Relaxed structures from a DFT study of interstitial Ga near the interface of amorphous HfO2 on amorphous InGaZn4O7

They can include metastable forms and reference structures, such as a clean host or a free molecule. Learned potentials proposed many of the starting structures, and made any amorphous part.

A periodic cell (Ga12Hf40In11O157Zn44, charge +2, net moment 1 μB), relaxed in HSE06:
264
Lattice="11 0 0 0 11 0 0 0 26.5684" pbc="T T T"
O 4.268 8.656 0.158
O 2.861 6.541 0.615
O 10.955 7.136 0.573
In 1.242 2.502 0.82
O 6.739 8.893 0.755
Zn 2.259 8.387 0.879
O 9.63 9.408 0.891
Zn 7.204 6.938 0.979
Zn 0.011 10.792 1.095
Zn 5.554 1.736 1.342
O 6.011 5.376 1.273
O 1.233 4.476 1.376
In 7.897 10.393 1.498
O 5.043 10.889 1.476
O 1.705 9.988 1.596
Zn 4.259 5.996 1.884
Zn 5.163 9.001 1.975
O 10.613 1.532 2.059
Zn 3.205 0.035 2.233
Zn 9.967 7.847 2.24
O 2.468 1.844 2.4
Zn 6.747 4.242 2.669
O 5.409 2.882 2.834
O 8.195 7.007 2.753
O 7.715 0.825 2.954
O 8.621 3.841 3.018
O 4.838 7.497 3.031
Ga 9.085 2.087 3.076
Zn 1.316 5.225 3.098
O 3.323 5.446 3.537
In 3.535 3.223 3.643
O 10.979 6.541 3.612
Zn 0.859 1.876 3.686
O 6.944 9.195 3.856
Ga 6.456 7.351 4.004
O 10.276 9.161 3.968
O 4.093 10.754 4.035
Zn 6.08 10.968 4.108
In 8.963 5.612 4.208
O 1.504 3.617 4.263
O 6.694 5.441 4.302
O 2.305 8.346 4.452
O 10.027 1.813 4.678
Ga 3.585 6.927 4.731
Ga 0.495 7.949 4.709
Zn 10.367 10.909 4.871
Zn 8.498 8.941 5
O 1.388 0.32 5.084
Ga 2.838 10.045 5.122
Zn 5.664 4.346 5.433
O 4.359 3.018 5.508
O 5.217 7.492 5.568
O 8.254 7.159 5.763
Zn 1.134 4.707 5.85
O 10.073 4.985 5.892
O 6.133 0.125 6.13
Zn 9.736 3.061 6.249
O 2.54 6.101 6.211
O 9.014 10.391 6.211
O 0.21 7.911 6.525
Ga 1.366 1.411 6.637
Zn 4.797 1.54 6.616
Zn 5.377 9.274 6.613
O 3.365 9.467 6.826
Ga 7.794 0.6 6.943
O 8.026 2.462 6.943
O 0.682 3.078 6.922
Zn 6.605 6.714 6.97
O 5.563 4.982 7.241
O 3.011 1.089 7.374
In 9.619 6.581 7.398
Zn 10.49 9.588 7.493
O 0.15 0.451 7.641
Zn 3.704 5.294 7.641
Zn 2.044 7.691 7.588
O 6.353 8.398 8.082
O 7.856 5.606 8.268
O 5.372 2.097 8.45
In 6.855 3.616 8.351
Ga 2.763 10.489 8.442
O 7.681 0.2 8.717
O 9.505 8.401 8.736
O 1.398 9.225 8.717
Zn 0.76 3.899 8.756
O 10.851 5.605 8.785
O 3.446 6.934 8.875
O 2.712 4.157 8.966
Zn 3.468 2.365 9.193
Zn 4.751 8.309 9.305
Ga 0.326 0.955 9.414
O 4.273 10.217 9.549
Zn 5.802 0.544 9.567
In 7.785 9.306 9.733
O 2.128 0.792 9.795
O 10.773 2.619 9.816
In 6.871 6.217 9.992
O 5.334 4.903 10.263
O 10.166 10.919 10.346
Zn 8.305 1.35 10.421
O 7.469 3.166 10.418
In 0.021 8.988 10.361
In 3.323 5.552 10.534
Ga 10.431 5.921 10.526
O 6.178 8.02 10.708
O 4.158 2.042 11.036
O 8.617 6.102 11.073
O 0.659 7.165 11.053
O 6.98 10.984 11.075
Zn 5.643 3.296 11.395
O 9.009 8.883 11.464
In 3.403 10.978 11.5
Zn 8.611 4.195 11.694
Zn 10.867 2.596 11.763
O 10.591 4.541 11.755
O 1.639 9.836 11.9
O 3.777 7.008 12.012
O 2.4 4.599 12.169
Zn 2.127 7.998 12.202
Zn 9.436 10.648 12.219
O 9.14 1.634 12.297
Zn 2.833 2.645 12.422
Ga 5.26 7.984 12.459
O 4.782 9.742 12.549
Zn 8.42 7.461 12.628
Zn 6.425 10.8 12.921
O 1.092 1.819 12.989
O 5.217 3.961 13.229
Zn 0.673 5.421 13.156
O 6.587 7.05 13.345
O 3.794 0.929 13.448
O 8.254 4.103 13.599
Zn 3.572 5.025 13.715
Zn 1.071 10.865 13.688
O 6.601 1.597 13.807
O 1.43 7.142 13.783
Ga 8.315 2.271 13.874
Zn 6.557 5.111 13.927
O 10.218 9.99 13.864
O 9.594 6.692 13.966
O 7.197 9.579 14.272
Zn 10.801 8.153 14.362
O 2.995 3.155 14.457
Zn 4.092 10.251 14.596
Hf 4.857 2.212 14.7
O 10.964 4.27 14.685
O 4.535 8.225 14.759
O 2.19 9.719 14.884
Hf 1.155 2.67 14.993
O 9.326 1.538 15.214
Hf 9.297 5.255 15.367
Hf 2.602 7.715 15.423
Hf 8.757 10.334 15.375
O 3.109 5.75 15.454
Hf 6.512 7.861 15.51
O 0.992 0.849 15.621
O 7.264 5.912 15.591
O 4.782 0.663 16.028
O 5.1 3.752 16.075
O 8.467 8.368 16.131
O 0.665 7.93 16.186
O 8.175 3.784 16.263
O 7.544 0.448 16.566
O 10.27 9.99 16.604
O 1.81 3.3 16.829
Hf 1.318 10.261 16.872
O 5.371 6.545 17.016
O 5.895 9.073 17.036
Hf 3.37 4.607 17.12
Hf 8.71 2.077 17.225
O 9.797 6.025 17.17
O 2.905 8.767 17.195
Hf 6.56 4.716 17.358
Hf 10.084 8.043 17.455
Hf 5.841 0.039 17.668
O 1.921 0.681 18.109
O 10.215 3.496 18.078
Hf 4.467 7.914 18.172
O 10.11 1.016 18.304
O 7.208 2.841 18.333
O 2.942 6.203 18.314
Hf 0.88 2.285 18.503
O 4.852 4.253 18.515
O 0.305 9.388 18.646
O 7.639 5.832 18.769
O 8.74 8.648 18.939
O 7.446 0.252 19.032
O 4.708 9.861 18.966
O 5.055 1.471 19.225
O 2.277 3.771 19.229
Hf 9.51 5.082 19.182
O 0.279 6.859 19.372
Hf 9.319 10.597 19.56
O 5.572 7.381 19.837
Hf 1.831 5.672 20.043
Hf 4.134 3.196 20.073
Hf 7.607 7.619 20.236
Hf 7.143 1.957 20.299
O 8.584 3.613 20.389
Hf 1.007 8.731 20.368
O 0.568 1.971 20.512
Hf 4.3 10.944 20.547
O 2.707 7.547 20.623
O 2.345 10.269 20.586
O 10.893 4.654 20.733
O 8.918 1.096 20.856
O 8.949 6.378 20.919
O 5.839 3.392 21.103
O 10.813 10.304 21.055
O 3.268 1.634 21.182
O 3.523 4.991 21.19
O 8.281 9.495 21.315
O 6.102 0.487 21.442
Hf 9.952 2.707 21.543
Hf 4.62 7.354 21.659
Hf 1.509 0.686 21.805
O 4.686 9.404 21.861
O 6.669 7.901 22.126
O 10.875 7.968 22.101
O 1.347 5.95 22.324
Hf 10.187 5.848 22.411
Hf 6.574 9.961 22.637
O 7.766 2.491 22.693
O 5.609 5.865 22.733
Hf 9.805 9.848 22.841
O 10.759 1.117 22.941
O 1.652 3.266 22.946
Hf 6.459 4.04 22.94
O 1.546 9.716 23.021
Hf 2.886 4.67 23.109
O 10.219 3.909 23.185
O 8.183 5.445 23.388
O 3.485 7.387 23.37
Hf 1.447 7.709 23.475
O 4.532 3.46 23.624
O 8.185 10.831 23.613
O 2.246 1.009 23.767
O 8.739 8.251 23.819
Hf 7.055 7.032 24.064
O 5.631 0.621 24.295
Hf 0.423 2.484 24.447
O 10.913 6.688 24.512
O 5.929 8.856 24.468
Hf 7.672 1.51 24.612
O 10.695 9.627 24.745
Hf 3.899 1.895 24.821
O 2.454 5.704 24.84
O 7.052 3.55 24.947
Zn 9.019 4.149 24.87
Hf 1.701 10.468 24.964
O 9.439 2.103 25.1
O 5.555 6.163 25.314
O 2.042 8.441 25.34
Hf 3.893 7.197 25.407
O 2.23 2.905 25.571
Hf 9.776 8.049 25.648
O 3.547 0.011 25.722
O 10.853 4.113 25.719
O 8.176 6.849 25.881
Hf 5.472 10.229 25.94
O 0.674 0.867 26.06
Zn 5.769 4.36 26.182
Hf 1.008 5.623 26.309
O 7.129 0.513 26.431
O 4.855 2.65 26.396

A periodic cell (Ga23Hf80In22O314Zn88, charge +3), relaxed in HSE06:
527
Lattice="11 11 0 -11 11 0 0 0 26.5684" pbc="T T T"
O -6.619 8.612 0.149
O 4.326 8.66 0.209
O 0.097 7.178 0.53
O 2.934 6.537 0.595
O -0.151 18.072 0.602
O 2.908 17.489 0.661
In 1.34 2.492 0.823
Zn 2.311 8.393 0.842
O -4.165 8.893 0.757
O 6.772 8.959 0.834
O -1.288 9.451 0.846
In 1.42 13.529 0.835
O -1.305 20.441 0.906
Zn 0.059 10.852 0.997
Zn -3.781 18.01 1.005
Zn -3.624 7.008 1.05
Zn 0.162 21.728 1.117
O -4.869 5.521 1.325
Zn 5.562 12.781 1.344
O -4.929 16.418 1.27
O 1.323 4.471 1.369
Zn -8.184 8.359 1.436
O 1.718 9.993 1.543
In -3.019 10.45 1.506
In 7.973 10.473 1.476
O -5.824 10.888 1.53
O 5.062 10.95 1.482
Zn -5.101 12.724 1.471
O 1.241 15.484 1.459
O -9.148 9.954 1.613
Zn 4.309 6.012 1.889
O -0.181 12.611 2.014
Zn 4.379 17.02 1.964
O -0.25 1.504 2.054
Zn 5.216 9.088 2.093
Zn -0.807 7.878 2.164
Zn 3.203 11.027 2.191
Zn -7.655 11.063 2.182
Zn -1.016 18.871 2.239
Zn -5.434 8.978 2.263
O -3.175 12.325 2.329
O -8.46 12.838 2.409
O 2.6 12.869 2.453
O 5.361 14.184 2.559
O -2.199 3.916 2.736
Zn -4.136 4.331 2.7
O -2.524 7.111 2.717
Zn -4.168 15.302 2.669
O -2.822 18.11 2.822
Ga -1.806 2.162 2.94
O -6.789 7.815 2.877
O 7.816 11.946 2.85
Ga -1.741 13.291 2.856
O -5.532 13.986 2.871
O -2.247 15.033 2.947
O 4.845 7.506 3.047
Zn 1.383 5.185 3.103
Zn 1.437 16.189 3.194
O -3.905 9.73 3.44
O 3.371 5.426 3.543
O 0.08 6.493 3.642
In -7.417 14.2 3.641
O 3.43 16.428 3.615
Zn 0.926 1.838 3.695
Zn 0.969 12.843 3.71
In 3.712 14.212 3.75
O 0.033 17.523 3.661
O -0.722 9.13 3.913
O 6.836 9.269 3.938
Ga 6.431 7.376 4.041
O 3.985 10.524 3.966
O -0.768 20.164 3.988
In -1.964 5.595 4.112
O -7.02 10.865 4.136
In -2.006 16.695 4.221
O 1.553 3.578 4.286
Zn -2.724 8.532 4.345
Zn -5.134 10.83 4.34
Zn 5.831 10.968 4.351
O 1.694 14.548 4.403
O -4.274 16.456 4.351
O 2.253 8.281 4.502
O -0.993 12.832 4.547
O -0.99 1.861 4.627
O -3.94 4.867 4.611
Ga 3.638 18.054 4.611
O 2.217 19.396 4.592
Ga 0.439 7.924 4.749
Zn -0.843 10.89 4.745
Ga 3.547 6.884 4.751
Zn 10.278 10.952 4.825
Ga 0.44 18.954 4.766
Zn 8.436 8.979 4.987
O 4.982 13.103 5.033
Ga 2.743 9.981 5.139
O -9.696 11.323 5.134
O 1.304 11.265 5.082
Ga -8.23 10.072 5.206
Zn -5.298 15.258 5.39
O -6.606 13.941 5.507
Zn 6.354 14.354 5.503
O -2.69 7.135 5.647
O 5.167 7.439 5.605
O -5.915 7.439 5.677
Zn 1.081 4.674 5.84
O -2.772 18.199 5.793
O -0.932 4.954 5.863
Zn 1.086 15.686 5.915
O -0.966 15.971 5.903
Zn -4.47 6.155 6.076
O -2.113 10.412 6.115
Zn -1.377 3.067 6.182
O 2.491 6.053 6.209
O 8.978 10.42 6.211
Zn -1.354 14.031 6.16
O -4.975 11.014 6.283
O 2.411 17.108 6.258
O 6.055 10.866 6.355
O 0.154 7.928 6.561
Ga 1.228 12.33 6.634
O 0.104 18.931 6.569
Ga 1.27 1.407 6.674
Zn 4.705 12.335 6.747
Zn -6.277 12.489 6.667
Zn -5.645 9.022 6.786
Zn 5.264 9.072 6.833
O 7.802 13.429 6.77
O 0.572 3.059 6.939
Zn 6.573 6.611 6.919
O -7.667 9.487 6.9
O 3.286 9.46 6.86
Ga -3.269 11.571 6.941
O -3.068 13.451 6.886
O 0.556 14.005 6.919
O 5.388 15.545 6.904
Ga 7.707 11.536 6.98
O -5.476 15.909 7.21
In -1.515 6.567 7.315
Zn -0.799 9.579 7.352
O -8.078 12.108 7.415
O 2.892 12.083 7.377
In -1.424 17.578 7.414
Zn 3.728 16.312 7.501
Zn -0.594 20.589 7.522
Zn 3.676 5.283 7.626
Zn 1.962 7.68 7.614
Zn 2.033 18.678 7.569
O 0.098 0.426 7.703
O 0.096 11.337 7.686
O -3.334 5.542 8.001
O -3.163 16.55 8.238
O 6.253 8.12 8.26
O -4.654 8.386 8.346
In -4.184 14.609 8.354
In 6.599 14.681 8.437
Ga -8.296 10.492 8.478
Ga 2.704 10.467 8.484
O 5.286 13.014 8.494
O -5.696 13.117 8.476
Zn 0.674 3.928 8.742
O -0.27 5.622 8.729
O -1.609 8.404 8.718
O -3.337 11.262 8.741
Zn 0.72 14.887 8.738
O 3.394 6.904 8.823
O 1.434 9.164 8.835
O 7.684 11.202 8.762
O -0.181 16.601 8.778
O -1.56 19.406 8.786
O 1.381 20.187 8.754
O 2.681 15.159 8.893
O 3.487 17.935 8.868
O 2.635 4.166 8.975
Zn -7.61 13.378 9.209
Zn 3.379 13.364 9.209
Ga 0.281 11.936 9.428
Ga 0.282 0.975 9.459
Zn -6.337 8.37 9.482
In -4.211 6.473 9.621
Zn 4.588 8.266 9.641
O 4.237 10.217 9.586
O -6.786 10.269 9.603
Zn 5.775 11.527 9.644
Zn -5.246 11.587 9.576
O -0.288 2.64 9.828
In -3.305 9.376 9.796
O -8.923 11.801 9.84
O 2.09 11.808 9.806
O -0.253 13.611 9.813
In 7.789 9.338 9.861
In -4.197 17.381 9.86
O 5.388 15.923 10.03
In -0.107 8.971 10.258
O -5.676 15.998 10.253
O -0.886 10.916 10.361
O 10.138 10.924 10.384
Zn -2.742 12.368 10.449
Zn 8.299 12.377 10.445
O 7.412 14.145 10.4
O -3.594 14.172 10.412
In 0.013 19.997 10.395
In 3.293 5.585 10.514
Ga -0.685 5.957 10.465
In 3.338 16.528 10.458
Ga -0.624 16.941 10.508
O -4.902 8.003 10.847
O -2.527 6.137 10.886
O 6.255 8.121 10.852
O 4.13 13.098 11.033
O -2.452 17.142 10.997
O 0.527 7.193 11.056
O -4.105 11.021 11.086
O 6.982 11.018 11.117
O -6.906 13.116 11.055
O 0.626 18.154 11.063
Zn -5.412 14.375 11.383
Zn 5.613 14.369 11.366
O -2.061 8.903 11.469
In -7.633 11.011 11.539
In 3.364 11.031 11.534
O -1.947 19.899 11.536
Zn -2.519 4.287 11.637
O 3.769 7.38 11.595
O -0.503 4.601 11.716
Zn -2.48 15.257 11.66
O -0.49 15.563 11.739
Zn -0.205 2.666 11.786
Zn -0.184 13.628 11.766
O -9.374 9.813 11.914
O 1.602 9.939 11.951
Zn 2.042 8.081 12.116
O 2.355 15.615 12.077
O 3.761 17.916 12.078
O 2.42 4.723 12.204
Zn -1.539 10.65 12.235
Zn 2.117 18.967 12.202
Zn 9.46 10.681 12.269
O -1.894 12.628 12.29
O 9.12 12.649 12.317
Zn -8.221 13.708 12.416
Zn 2.796 13.697 12.42
Zn -2.654 7.415 12.55
Ga -5.791 7.963 12.572
Ga 5.193 8.061 12.6
O -6.27 9.738 12.573
O 4.783 9.859 12.615
Zn -2.638 18.446 12.606
Zn -4.615 10.798 12.94
O 1.058 1.859 12.967
Zn 6.449 10.853 12.967
O 1.054 12.883 12.995
Zn 0.596 5.501 13.104
Zn 0.607 16.45 13.122
O -5.827 14.989 13.237
O 5.184 15.031 13.167
O 6.554 7.042 13.37
O -4.415 7.052 13.416
O -7.236 11.937 13.458
O 3.728 12.022 13.453
O -2.777 4.142 13.559
O -2.78 15.11 13.572
Zn 3.53 16.145 13.615
O 1.47 7.185 13.72
Zn -9.919 10.879 13.705
Zn 1.063 10.913 13.707
Zn 3.522 4.968 13.841
O -4.433 12.615 13.808
O 6.59 12.66 13.811
O 1.415 18.136 13.791
O -1.398 6.688 13.878
O -0.782 9.999 13.872
Ga -2.713 13.281 13.865
Ga 8.314 13.319 13.892
Zn -4.467 16.109 13.941
O -1.423 17.688 13.939
O -0.763 21.002 13.899
Zn -4.474 5.114 13.968
Zn -0.214 8.159 14.314
O -3.822 9.607 14.291
O 7.216 9.586 14.267
O 2.947 3.14 14.444
O 2.985 14.257 14.437
Zn -0.219 19.146 14.361
O -0.051 4.298 14.639
O 4.524 8.165 14.609
Zn -6.904 10.256 14.61
Zn 4.081 10.327 14.588
O -6.459 8.217 14.731
Hf -6.169 13.213 14.71
Hf 4.838 13.28 14.676
O -0.048 15.29 14.671
O -8.799 9.721 14.886
O 2.218 9.767 14.907
Hf 1.102 2.679 15
Hf 1.168 13.72 14.993
O -1.698 12.534 15.193
O 9.361 12.571 15.203
Hf -1.7 5.29 15.351
Hf 2.594 7.739 15.397
Hf -2.244 10.344 15.377
Hf 8.769 10.333 15.389
Hf -1.709 16.268 15.37
O 3.135 16.781 15.43
Hf 2.597 18.727 15.436
O 3.057 5.766 15.522
Hf -4.476 7.866 15.531
Hf 6.532 7.856 15.507
O -3.715 5.922 15.615
O -10.006 11.841 15.599
O 0.987 11.89 15.613
O -3.73 16.907 15.596
O -6.217 11.668 16.033
O 4.784 11.716 15.999
O 5.135 14.799 16.039
O 0.658 7.936 16.124
O -2.509 8.363 16.111
O -5.945 14.767 16.074
O -2.527 19.363 16.132
O -2.79 3.788 16.232
O -2.822 14.778 16.242
O 0.665 18.949 16.185
O 7.553 11.484 16.53
O -0.722 10.007 16.606
O -3.447 11.451 16.578
O -0.736 20.996 16.636
O 1.79 3.306 16.817
O 1.84 14.336 16.83
Hf -9.676 10.271 16.879
Hf 1.328 10.296 16.867
O -5.615 6.565 17.019
O 5.396 6.588 16.997
O -5.108 9.09 17.036
O 5.853 9.123 16.951
O -1.17 6.037 17.147
Hf 3.401 15.647 17.098
Hf 3.35 4.612 17.188
O -8.083 8.784 17.196
O 2.917 8.759 17.175
Hf -2.272 13.082 17.219
Hf 8.738 13.093 17.226
O -1.187 17.036 17.159
Hf -4.402 4.732 17.368
Hf -0.888 8.052 17.445
Hf -4.425 15.713 17.365
Hf -0.892 19.042 17.485
Hf 5.855 11.082 17.641
Hf -5.148 11.053 17.682
O -0.764 3.511 18.08
O -9.059 11.699 18.09
O 1.941 11.713 18.091
O -0.765 14.512 18.052
Hf -6.524 7.921 18.193
Hf 4.489 7.931 18.167
O -0.855 1.034 18.298
O -0.867 12.032 18.302
O -3.779 13.836 18.322
O 7.242 13.876 18.325
O 2.964 17.225 18.303
O 2.995 6.229 18.373
Hf 0.894 2.292 18.518
Hf 0.899 13.318 18.506
O -6.12 15.264 18.524
O 4.876 15.264 18.492
O 0.354 9.378 18.623
O -3.346 16.803 18.745
O 0.328 20.406 18.66
O -3.32 5.833 18.756
O -2.229 8.654 18.921
O 4.749 9.883 18.941
O -2.249 19.666 18.938
O -6.276 9.868 18.98
O -3.534 11.251 19.039
O 7.489 11.289 18.994
O 2.318 3.796 19.196
Hf -1.451 5.103 19.19
O -5.923 12.473 19.226
O 5.09 12.494 19.201
O 2.297 14.796 19.242
Hf -1.48 16.084 19.185
O 0.313 6.851 19.363
O 0.298 17.882 19.354
Hf -1.659 10.602 19.557
Hf 9.352 10.611 19.566
O -5.382 7.4 19.837
O 5.62 7.43 19.837
Hf 1.85 5.671 20.094
Hf -6.828 14.2 20.09
Hf 4.166 14.233 20.076
Hf 1.845 16.687 20.061
Hf -3.351 7.655 20.262
Hf 7.644 7.682 20.291
Hf -3.822 12.959 20.311
Hf 7.183 12.981 20.291
O -2.373 3.631 20.395
Hf 1.049 8.743 20.363
O -2.378 14.607 20.364
Hf 1.044 19.758 20.386
O 0.61 1.981 20.522
O 2.386 10.283 20.545
Hf 4.339 10.967 20.525
O 0.595 12.995 20.511
O -8.628 10.302 20.592
Hf -6.669 10.951 20.566
O 2.744 18.572 20.61
O -0.068 4.661 20.742
O 2.726 7.548 20.678
O -0.087 15.675 20.726
O 8.954 12.117 20.846
O -2.013 6.394 20.917
O -2.045 12.095 20.855
O -2.043 17.388 20.926
O -0.145 10.313 21.037
O 3.302 12.653 21.149
O -5.127 14.389 21.114
O 5.883 14.41 21.095
O -0.156 21.324 21.066
O 3.542 4.946 21.217
O -7.69 12.651 21.193
O 3.571 16.027 21.175
O -2.67 9.49 21.293
O 8.311 9.518 21.306
O -4.866 11.497 21.444
O 6.142 11.508 21.42
Hf -1.006 2.721 21.56
Hf -1.027 13.715 21.561
Hf -6.334 7.364 21.666
Hf 4.669 7.38 21.669
Hf -9.442 11.707 21.849
Hf 1.55 11.696 21.783
O -6.298 9.415 21.889
O 4.71 9.44 21.857
O -4.296 7.935 22.14
O -0.064 7.959 22.082
O -0.09 18.98 22.095
O 6.689 7.964 22.165
O 1.395 5.921 22.338
O 1.378 16.957 22.304
Hf -0.789 5.865 22.438
Hf -0.779 16.869 22.424
O -5.312 5.876 22.696
O 5.694 5.872 22.677
Hf -4.406 9.988 22.677
Hf 6.568 10.027 22.686
O -3.169 13.521 22.663
O 7.816 13.501 22.691
Hf -1.146 9.843 22.828
O 1.668 3.211 22.933
Hf 9.848 9.858 22.857
O -0.17 12.147 22.934
Hf 6.526 15.065 22.94
O -0.201 1.12 22.954
O -9.4 9.717 23.022
O 1.599 9.714 22.981
O 1.748 14.311 22.992
Hf -4.499 15.042 22.96
Hf 2.911 4.61 23.133
Hf 2.964 15.738 23.131
O -0.742 3.918 23.199
O -0.715 14.928 23.183
O -2.755 5.479 23.384
O 3.562 7.401 23.371
O -2.758 16.455 23.424
O 3.522 18.267 23.363
Hf 1.523 7.702 23.453
Hf 1.496 18.709 23.479
O -2.746 10.858 23.556
O 8.233 10.85 23.611
O 4.604 14.483 23.597
O 2.336 12.007 23.718
O -6.417 14.454 23.658
O -2.193 8.259 23.809
O -8.675 11.988 23.806
O -2.222 19.265 23.813
Hf -3.913 7.051 24.09
Hf -3.901 18.043 24.068
O 5.697 11.566 24.236
O -5.319 11.602 24.266
Hf 0.483 2.45 24.476
O -0.022 6.699 24.498
O 5.916 8.826 24.518
O -4.97 8.877 24.468
Hf 0.506 13.508 24.458
O -0.06 17.709 24.508
Hf -3.269 12.489 24.622
Hf 7.725 12.531 24.622
O -0.236 9.644 24.719
O 2.522 5.72 24.821
Hf 3.98 12.909 24.777
O -0.251 20.639 24.751
Zn -1.91 4.162 24.889
Hf 1.772 10.479 24.921
Hf -6.987 12.865 24.896
O -3.886 14.536 24.948
Zn -1.907 15.132 24.87
O 2.436 16.679 24.877
Hf -9.203 10.425 25.001
O 7.143 14.591 24.954
O -1.501 2.087 25.12
O -1.498 13.115 25.085
O 5.597 6.115 25.282
O -5.422 6.152 25.286
O 2.13 8.461 25.306
O 2.118 19.414 25.301
Hf 3.983 7.224 25.405
Hf -7.127 7.166 25.477
O 2.322 2.922 25.573
Hf -1.161 8.073 25.632
O 2.347 13.884 25.584
Hf -1.181 19.062 25.649
O -0.069 4.105 25.716
O 3.609 11.028 25.707
O -0.052 15.113 25.735
O -7.378 11.003 25.777
O -2.748 6.861 25.878
O -2.834 17.94 25.899
Hf -5.456 10.178 26.01
Hf 5.508 10.229 25.977
O 0.765 11.896 26.01
O 0.767 0.851 26.077
Zn -5.167 15.33 26.212
Zn 5.866 15.415 26.238
Hf 1.099 5.614 26.295
O -3.751 11.391 26.31
O 5.005 13.651 26.305
O 7.174 11.508 26.39
Hf 1.037 16.655 26.397
O -5.981 13.564 26.471
